Computed values

PET-MAD-S 1.6 (machine-learned potential) gives In₃Al₂SbAs₄ (R3m) (remark: without LO-TO splitting) a highest Γ-point phonon frequency of 366 cm^-1.

DFT (PBEsol) predicts that TaZr₂W₃C₃ (P3m1) (remark: without LO-TO splitting) has a highest Γ-point phonon frequency of 667 cm^-1.